* TmHg$_{5}$ [Cmmm]: DFT-r2SCAN shear modulus 11 GPa, Young's modulus 32 GPa
* Hf$_{4}$PdCu [Cmmm]: DFT-r2SCAN shear modulus 57 GPa, Young's modulus 150 GPa
* Heusler Au$_{2}$MnAl: DFT-r2SCAN shear modulus 25 GPa, Young's modulus 71 GPa
* Sc3Te2S2 [C2/m]: r²SCAN+rVV10 shear modulus 38 GPa, Young's modulus 95 GPa